Simulation summary

Crystal & Symmetry & Case & Method & Remark & Result & expt. \\
\hline
Ni1 Si4 Ti2 W1 & Pm & -2% biaxial strain in the (100) plane & PBEsol & - & density of states within about 0.2 eV of the Fermi level 0.456 states/eV per atom; energy relative to the unstrained cell 6.106 meV/atom; mean in-plane stress, positive in tension -3.859 GPa & - \\
In1 Sn1 & Pm$\bar{3}$m & - & r2SCAN & - & density of states within about 0.2 eV of the Fermi level 0.487 states/eV per atom; mean Fermi velocity 13.99 10⁵ m/s & - \\
CsCl-type CoFe & - & - & rSCAN & - & density of states within about 0.2 eV of the Fermi level 0.387 states/eV per atom; mean Fermi velocity 6.118 10⁵ m/s; spin polarisation near the Fermi level -32.56 %; largest spin moment on one atom 3.023 μB; energy relative to the Pmm2 structure -95.85 meV/atom & ordered moment 3.05 μB (ordered CsCl type, for Fe, approximate) \\
Ge2 In1 Sb1 Te5 & R3m & - & LDA & doubtful & density of states within about 0.2 eV of the Fermi level 0.235 states/eV per atom & - \\
Nb1 W1 & Pm$\bar{3}$m & - & LDA & - & density of states within about 0.2 eV of the Fermi level 0.533 states/eV per atom; mean Fermi velocity 8.925 10⁵ m/s & - \\
Nb1 O6 Pb2 Zr1 & Fm$\bar{3}$m & +1.6% biaxial strain in the (001) plane & PBEsol & - & density of states within about 0.2 eV of the Fermi level 0.383 states/eV per atom; energy relative to the unstrained cell 7.298 meV/atom; mean in-plane stress, positive in tension 5.464 GPa & - \\
C1 Pb1 Sn1 V1 & P3m1 & on the lattice of PbSiCSn & PBEsol & - & density of states within about 0.2 eV of the Fermi level 0.728 states/eV per atom; mean Fermi velocity 2.692 10⁵ m/s; spin polarisation near the Fermi level 38.13 %; largest spin moment on one atom 1.579 μB & - \\
ordered Ga$_{0.5}$In$_{0.5}$BAs$_2$ & P4/mmm & - & r2SCAN & doubtful & density of states within about 0.2 eV of the Fermi level 0.494 states/eV per atom & - \\
Ta5 W3 & Im$\bar{3}$m & - & WC & - & density of states within about 0.2 eV of the Fermi level 0.940 states/eV per atom & - \\
P1 Y1 & Fm$\bar{3}$m & - & PBE & - & density of states within about 0.2 eV of the Fermi level 0.105 states/eV per atom; shear modulus (Hill average) 59.37 GPa; Young's modulus (Hill average) 144.7 GPa; elastic constant C11 200.1 GPa; elastic constant C12 28.34 GPa; elastic constant C44 46.19 GPa & - \\
Bi1 Cs3 & P6$_3$/mmc & - & WC & doubtful & density of states within about 0.2 eV of the Fermi level 0.104 states/eV per atom & - \\
LaCrGe3 & P63/mmc & no spin & PBEsol & - & density of states within about 0.2 eV of the Fermi level 0.734 states/eV per atom & - \\
Mo1 S4 Zr1 & Cmmm & at 3 GPa & PBEsol & - & density of states within about 0.2 eV of the Fermi level 0.706 states/eV per atom & - \\
Nb1 O4 Ru1 & Cmmm & - & LAK & - & density of states within about 0.2 eV of the Fermi level 0.340 states/eV per atom; spin polarisation near the Fermi level -71.23 %; largest spin moment on one atom 0.974 μB & - \\
Tl4AsF & R-3m & - & PBEsol & doubtful & density of states within about 0.2 eV of the Fermi level 0.319 states/eV per atom & - \\
GePbCSn & R3m & - & PBEsol & - & density of states within about 0.2 eV of the Fermi level 0.295 states/eV per atom & - \\
Ni3 Si1 & Pm$\bar{3}$m & - & LDA & doubtful & density of states within about 0.2 eV of the Fermi level 0.440 states/eV per atom & - \\
Al2 C2 Ta1 Zr3 & P3m1 & -1.5% uniaxial strain along [0001] & LAK & - & density of states within about 0.2 eV of the Fermi level 0.331 states/eV per atom & - \\
C1 Zr1 & P6$_3$/mmc & - & PBE & - & density of states within about 0.2 eV of the Fermi level 0.286 states/eV per atom & - \\
delta-ZrH$_2$ & Fm$\bar{3}$m & - & WC & doubtful: the average over energy may be far from the value at the Fermi level itself, and can even change the other way & density of states within about 0.2 eV of the Fermi level 0.459 states/eV per atom & - \\
Ge3 Pd1 Pt3 Si1 & Pm & +1.6% biaxial strain in the (010) plane & PBE & - & density of states within about 0.2 eV of the Fermi level 0.281 states/eV per atom; energy relative to the unstrained cell 4.922 meV/atom; mean in-plane stress, positive in tension 2.735 GPa & - \\
ordered CdSe$_{0.75}$S$_{0.25}$ & Pm$\bar{3}$m & +2% biaxial strain in the (001) plane & RPBE & doubtful & density of states within about 0.2 eV of the Fermi level 0.123 states/eV per atom & - \\
Se1 Sn1 Te1 & - & sheet & PBEsol & - & density of states within about 0.2 eV of the Fermi level 0.403 states/eV per atom & - \\
4H hexagonal Ag & - & started as P63/mmc & PW91 & - & density of states within about 0.2 eV of the Fermi level 0.277 states/eV per atom; energy relative to the fcc structure 2.97 meV/atom & - \\
B3 Ru2 & P6$_3$/mmc & - & MS2 & - & density of states within about 0.2 eV of the Fermi level 0.188 states/eV per atom & - \\
Ge2 Nb1 Si2 Ti1 & C2 & +1% uniaxial strain along [100] & LAK & - & density of states within about 0.2 eV of the Fermi level 0.250 states/eV per atom & - \\
Ag3 Au1 Cu2 Sn2 & Pm & +3% biaxial strain in the (010) plane & PBEsol & - & density of states within about 0.2 eV of the Fermi level 0.265 states/eV per atom; mean in-plane stress, positive in tension 2.347 GPa & - \\
Ti4CN2 & I4/mmm & on the lattice of Hf4CN2 & PBEsol & - & density of states within about 0.2 eV of the Fermi level 0.732 states/eV per atom & - \\
Ge1 Si1 Ta1 Ti1 & Pmmm & +1% biaxial strain in the (001) plane & PBE & - & density of states within about 0.2 eV of the Fermi level 0.494 states/eV per atom; energy relative to the unstrained cell 1.833 meV/atom; mean in-plane stress, positive in tension 1.802 GPa & - \\
Pt6BiSb & I4mm & - & LDA & doubtful & density of states within about 0.2 eV of the Fermi level 0.269 states/eV per atom & - \\
fcc Mo & - & - & PBE & - & density of states within about 0.2 eV of the Fermi level 1.331 states/eV per atom; mean Fermi velocity 5.207 10⁵ m/s & - \\
Cs1 Sr4 & R$\bar{3}$m & - & r2SCAN & - & density of states within about 0.2 eV of the Fermi level 1.347 states/eV per atom & - \\